Computed values

According to r2SCAN, Na on V's site in V2AlC (P63/mmc) has a magnetic moment of Na of 0 μB, a relaxation volume of 8.0 Å³, a shortest Na-C distance of 2.24 Å, a shortest Na-Al distance of 2.66 Å and a shortest Na-V distance of 2.91 Å. At the r2SCAN level, Na migration by the interstitial mechanism in NbSi2 (P6222) shows a magnetic moment of Na (in the lowest state) of 0 μB, a relaxation volume (in the lowest state) of 23.9 Å³, a shortest Na-Si distance (in the lowest state) of 2.33 Å and a shortest Na-Nb distance (in the lowest state) of 2.53 Å.